{"formula": "NiAs-type MnSe", "xc": "hybrid DFT (HSE06)", "electronic permittivity": 8.47, "refractive index": 2.91, "birefringence": 0.028, "reflectance below the gap": 0.239, "electronic polarisability [Å³ per formula unit]": 6.72, "experiment": "MnSe (Fm-3m): refractive index 3.12 (at 589 nm); MnSe (α, Fm-3m): electronic permittivity 8 (between 0.1 and 1.0 eV, infrared reflectivity dispersion analysis)"}
{"formula": "rhombohedral Ca4 O6 Ru1", "sg": "R-3c, no. 167", "xc": "PBEsol+U", "electronic permittivity": 5.07, "ionic permittivity": 12.2, "refractive index": 2.25, "birefringence": 0.029, "reflectance below the gap": 0.148, "electronic polarisability [Å³ per formula unit]": 18.9}